First-principles data

| formula | space group | method | result |
|---|---|---|---|
| BaCrO3(TeO3) | P21, #4 | r2SCAN+U | density 4.44 g/cm³; energy above competing phases 174 meV/atom |
| Gd2CuAl | Fm-3m, #225 | GGA-PBE | density 7.21 g/cm³; energy above competing phases 61 meV/atom; cohesive energy 3.85 eV/atom; states at Fermi level 0.99 per eV per atom |
| Rh3Tl2S2 | R-3m, #166 | r2SCAN+rVV10 | density 10.06 g/cm³; cohesive energy 4.46 eV/atom; states at Fermi level 0.56 per eV per atom |
| RbMnTe2 | I-4m2, #119 | r²SCAN | density 4.62 g/cm³; energy above competing phases 140 meV/atom; cohesive energy 2.88 eV/atom; states at Fermi level 0.38 per eV per atom |